Simulation summary

According to DFT-r2SCAN, CrRh$_4$Ga$_3$ (space group R$\bar{3}$m, #166) has a DOS within ~0.4 eV of E$_F$ of 0.426 states/eV per atom, a degree of spin polarisation around E$_F$ of 57.42 % and a largest on-site spin moment of 3.180 μ_B.